Simulation summary

We ran PBEsol on Zr₈Nb₂Sb₇ (space group P3̄1m) and found that its E_f is -0.70 eV atom⁻¹.
We ran HSE06 on Ba₂TiPoO₆ (space group Fm3̄m) and found that its E_f is -2.47 eV atom⁻¹.
When Y2O2(C2O4) (space group C2/m) is calculated with r2SCAN, the E_f is -2.60 eV atom⁻¹.
We ran r2SCAN on Mg₂Zn₂Mo₅N₉ (space group P3m1) and found that its E_f is -0.70 eV atom⁻¹.